* TlGeI3 (Pnma), neutral Tl vacancy, 40-atom cell, from the pure elements: GGA-PBEsol formation energy E_f 1.52 eV
* Ru2RhCo3 (No. 156), (11-20) surface plane, 3.9 Å thick layer: r²SCAN total magnetic moment per atom 1.33 μB/atom
* Fe4CoAl, (110) thin film, around 8 Å in thickness: PBEsol+DMFT maximum PM-phase persistent d-shell moment 2.383 Bohr magnetons, largest instantaneous d-shell moment m_inst 2.674 Bohr magnetons
* BaGa2O4 (No. 9): HSE theoretical largest spacing between adjacent energy levels near the Fermi level 4.663 eV, theoretical E_LUMO − E_HOMO 4.663 eV
* Zr2Ti3VN8 (No. 8): HSE theoretical band gap 0.00 eV
* Pd3As2 (No. 72), (010) surface plane, 10.2 Å thick layer: GGA-PBEsol theoretical band gap 0.00 eV
* BaPt2P (No. 141), As_P center, 1 out of 8: r²SCAN cell parameter a 5.248 Å, cell parameter along the c axis 15.30 Å, mean distance between the dopant and its 4 nearest neighbours 2.439 Å, per-atom volume change ΔV/V_0 0.690 %
* Ti3PtSe6 (No. 148), Pt_Se^{×} center, 30-atom supercell: TM (remark: doubtful: the average over energy may be far from the value at the Fermi level itself, and can even change the other way) density of states within about 0.4 eV of the Fermi energy 0.527 states/eV per atom
* K4AgAuP2 (C2/m): GGA-PBEsol theoretical largest spacing between adjacent energy levels near the Fermi level 0.976 eV, theoretical E_LUMO − E_HOMO 0.976 eV
* Mg3Zn9Al2 (Immm), (010) surface, 9.5 Å film: HSE12s (remark: doubtful) density of states within about 0.2 eV of the Fermi energy 0.283 states/eV per atom
* β-KSiH3 (Pnma), Ga substituting for Si, 1 in 8: HSE theoretical largest spacing between adjacent energy levels near the Fermi level 1.349 eV, theoretical E_LUMO − E_HOMO 1.349 eV, net spin magnetization integrated over the cell 1 Bohr magnetons, maximum site-projected spin moment 0.045 Bohr magnetons
* TiNb2Ge2 (No. 127), (100) surface plane, 6.7 Å thick layer: GGA-PBEsol theoretical band gap 0.00 eV
* V2Mo2Ge3Si5 (No. 38), Mn_V center (next to 3 Ge and 7 Si), 1 out of 6: HSE density of states within about 0.4 eV of the Fermi energy 0.261 states/eV per atom
* SnGeSSe (P21/m), sheet, 2 layers: HSE06@PBE ionisation energy 5.01 eV
* chalcopyrite ZnSiSb2, (110) surface plane, 6.4 Å thick layer: MS1 ionisation energy 4.88 eV
* YGe (No. 141), (001) surface plane, 21.3 Å thick layer: HSE (remark: doubtful: it includes the strain energy of another functional's geometry) γ_surf 0.98 J/m2
* RuIr2Cu2Al4 (I-4m2), (100) surface, 6.1 Å film: HSE12s WF 4.44 eV
* Sr2LaF8 (No. 71): vdW-DF3-opt2 (remark: doubtful: it includes the strain energy of another functional's geometry) heat of formation -3.76 eV atom⁻¹
* TiCo2Se3 (No. 11), Li_i^{×} center, supercell size: 24 atoms, reference: pure elements: rVV10 formation energy E_f -1.44 eV
* A15 Cr3Ge, Pd_Ge center, 25% Pd-doped: WC density of states within about 0.4 eV of the Fermi energy 0.837 states/eV per atom
* Ni3Pd2Ag3 (No. 5): GGA-PBEsol total magnetic moment per atom 0.21 μB/atom
* AlAsSe3 (C2/m), neutral Se vacancy (next to 2 Al and 1 As), 30-atom cell, from the pure elements: r2SCAN+rVV10 formation energy E_f 2.08 eV
* L12 Fe3Ni (Pm-3m), (111) surface, 4.0 Å film: optB86b-vdW density of states within about 0.2 eV of the Fermi energy 1.171 states/eV per atom, electron spin polarization in an energy window around E_F -72.45 %, maximum site-projected spin moment 2.689 Bohr magnetons
* CaLa2Pt2 (P4/mbm), (100) surface, 11.9 Å film: MACE-MPA-0 (machine-learned potential) γ_surf 0.83 J/m2
* Ga3Al3P5Sb (No. 156), V_Ga^{×} center (site 1 of 3), 36-atom supercell: r²SCAN theoretical largest spacing between adjacent energy levels near the Fermi level 0.584 eV, theoretical E_LUMO − E_HOMO 0.000 eV
* Zr6RhSn (Pm-3), Au substituting for Rh, 1 in 4: AM05 (remark: doubtful: it includes the strain energy of another functional's geometry) substitution energy -0.48 eV
* AgHg2AlSe4 (I-42m), (100) surface, 15.0 Å film: DFT-LDA EA 5.48 eV
* YLuSc2InN5 (No. 5): GGA-PBEsol hole eff. mass (directional harmonic avg.) 0.433 m₀, mixing enthalpy with respect to C2 Y2Sc2InN5 and C2 Lu2Sc2InN5 -0.930 meV per atom
* SrTa2O6 (No. 162): GGA-PBEsol theoretical band gap 4.40 eV; vs experiment: SrTa2O6 (orthorhombic, Pnma): band gap 4.4 eV
* GaAl6As6Sb (R3m), neutral Ga-on-As antisite (site 6 of 6), 42-atom cell, from the pure elements: r²SCAN (remark: doubtful) formation energy E_f 3.09 eV
* LaIr3Ni2 (No. 191), V_La^{×} center, supercell size: 36 atoms, reference: pure elements: HSE (remark: doubtful: it includes the strain energy of another functional's geometry) formation energy E_f 7.12 eV
* PdAu3Cu3Sn5 (No. 8), V_Sn^{×} center (site 1 of 5), 36-atom supercell: r2SCAN+SOC (remark: doubtful: a label or description may not fit the structure that was computed) density of states within about 0.4 eV of the Fermi energy 0.403 states/eV per atom